DFT results

M06-HF predicts that AuGaOS (P21/c) has an onset energy of strong light absorption (abs. coeff. 10/μm) of 9.895 eV, a reflectivity at 589 nm of 8.787 %, an index of refraction at 589 nm of 1.843, an extinction coefficient at 589 nm of 0.000, an index of refraction at 193 nm of 2.008 and an extinction coefficient at 193 nm of 0.000.

LDA predicts that Sc2SSeTe (Pm) (remark: doubtful: the gap is so narrow that the bands may be inverted) has a hole effective mass (harmonic mean over directions) of 0.305 mₑ.

HSE06 predicts that GaIn2Mg3Ba3 (P-62m) has an elastic stiffness constant C11 of 32.01 GPa, an elastic stiffness constant C12 of 11.93 GPa, an elastic stiffness constant C13 of 27.68 GPa, an elastic stiffness constant C33 of 33.43 GPa and an elastic stiffness constant C44 of 18.44 GPa.

PBEsol gives PdZr2Si2 (P4/mbm) a heat of formation of -1.0 eV atom⁻¹.

r2SCAN+rVV10 predicts that ScBN2 (P-6m2) has a ρ of 3.421 g/cc, an average nearest-neighbour interatomic distance of 1.833 Å, a unit-cell edge length a of 3.008 Å, a unit cell dimension c of 15.57 Å and an average Sc-site bond length (3 nearest neighbors) of 1.897 Å.

GW (G0W0@r2SCAN) predicts that Ga5As2Sb3 (I-4m2) has a calculated bandgap energy of 1.0 eV.

PET-OMat-S (machine-learned potential) gives Zr4CoSe8 (C2/m) a bulk modulus B of 49 GPa.

MACE-MPA-0 (machine-learned potential) predicts that UPS (I4/mmm) (remark: without LO-TO splitting) has a highest Γ-point phonon frequency of 288 cm^-1.

HISS gives PbFe7 (I4/mmm) a net magnetization of 2.6 μB/atom.

HSE06 predicts that Cd4SeSPo2 (Fmm2) has a calculated bandgap energy of 0.5 eV.

r2SCAN predicts that LaRhZn (P-62m) has a density of states within about 0.2 eV of the Fermi energy of 0.479 states/eV per atom.

PET-OMAD-S (machine-learned potential) gives Sn5Mg2S5Se2 (R3m) a shear modulus (VRH average) of 28.29 GPa, an isotropic Young's modulus in the Voigt–Reuss–Hill (VRH) scheme of 73.27 GPa, an elastic stiffness constant C11 of 89.08 GPa, an elastic stiffness constant C12 of 34.21 GPa, an elastic stiffness constant C13 of 50.08 GPa and an elastic stiffness constant C33 of 92.78 GPa.

PET-OMat-S (machine-learned potential) predicts that Ni2Fe2Co3Mn (P-4m2) (remark: not the ground state; without LO-TO splitting) has a highest Γ-point phonon frequency of 293 cm^-1.

MACE-MPA-0 (machine-learned potential) predicts that Au4Y4SiGe3 (Cm) (+2.4% biaxial strain in the (010) plane) has an E_strain of 10.07 meV atom⁻¹ and an average in-plane stress (tensile positive) of 3.072 GPa.

HSE06 predicts that Al3RhNi2 (P3m1) has a heat of formation of -0.4 eV atom⁻¹.

PBEsol predicts that AlAuW2 (I4/mmm) has a heat of formation of 0.1 eV atom⁻¹.